molybdenum (Im-3m), ordered alloy formed by replacing 1 out of every 16 Mo atoms with Mg, charge-neutral Mo15Mg cell with Pm-3m symmetry, uniaxial tensile loading along [100], all other stress components relaxed to zero
functional: r2SCAN
length of the most stretched Mo–Mo bond at 0% tensile strain: 3.195 Å
length of the most stretched Mo–Mo bond at 1% tensile strain: 3.231 Å
length of the most stretched Mo–Mo bond at 2.5% tensile strain: 3.285 Å
length of the most stretched Mo–Mo bond at 5% tensile strain: 3.377 Å
length of the most stretched Mo–Mo bond at 7.5% tensile strain: 3.468 Å
length of the most stretched Mo–Mo bond at 10% tensile strain: 3.558 Å